Simulation summary

HfO2 (hafnium dioxide) [Pca21, No. 29], C atom occupying an O lattice site complexed with a Si atom occupying a Hf lattice site, lowest-energy configuration for each charge state | DFT (r2SCAN) (remark: the supercell may bias an open shell's anisotropy; not checked against measurements) | ∂E^f/∂ε_biax, (001) plane, tensile ε > 0, q = +1, E_F = VBM -131 meV/% | slope of defect formation energy vs. tensile strain, uniaxial stress along [100], charge +1, Fermi level at the valence band edge -29 meV/%
MgO (magnesia), Li atom occupying a Mg lattice site complexed with a vacant O site, lowest-energy configuration for each charge state | DD-r2SCAN (remark: the supercell may bias an open shell's anisotropy; not checked against measurements) | biaxial strain coefficient of the defect formation energy ((001) plane, tensile positive), lowest value over all orientations, charge state 0 -26 meV/% | largest (most positive or least negative) strain derivative of the formation energy among defect orientations, (001) biaxial tension, q = 0 -7 meV/% | lowest slope of formation energy vs. tensile strain among defect orientations, uniaxial stress along [110], charge 0 -12 meV/% | rate of change of the formation energy with uniaxial-stress tensile strain along [110], q = 0, highest value over orientations -3 meV/%